Calculated properties

According to PBEsol, a (100) film of Ba3Pd7In2 (about 14 Å thick (on the ordered crystal's own axes), with Al for the outermost In) (remark: doubtful: a label or description may not fit the structure that was computed) has a work function of 3.43 eV.
According to HSE06, the (110) surface of Y5InAl4 (P4/mmm) (10.1 Å film) has a work function of 3.32 eV.